{"formula": "monoclinic ZrO2", "sg": "P21/c", "case": "Mn on Zr's site, charge -1, spin 2, about C1 symmetry, nucleus: O with 3 Zr at 2.07 to 2.13 Å, 2.78 Å from the atom with the most spin", "xc": "DD-PBE0 on HSE06 geometries", "isotropic hyperfine parameter a for ¹⁷O [MHz]": -1.84, "anisotropic part b of the ¹⁷O hyperfine interaction (A∥ = a_iso + 2b) [MHz]": -0.90, "CQ(¹⁷O) [MHz]": 1.91, "local spin population from Voronoi analysis [electrons]": 0.013}
{"formula": "sapphire (Al₂O₃)", "case": "Zr atom occupying an Al lattice site adjacent to a Zr atom occupying an Al lattice site, charge -1, spin 1/2, about Ci symmetry, nucleus: O with 3 Al at 1.82 to 2.11 Å and 1 Zr at 2.15 Å, 2.15 Å from the atom with the most spin, mean of 2 alike", "xc": "DD-PBE0 on HSE06 geometries", "isotropic hyperfine parameter a for ¹⁷O [MHz]": -2.86, "anisotropic part b of the ¹⁷O hyperfine interaction (A∥ = a_iso + 2b) [MHz]": -3.95, "CQ(¹⁷O) [MHz]": 2.86, "local spin population from Voronoi analysis [electrons]": 0.045}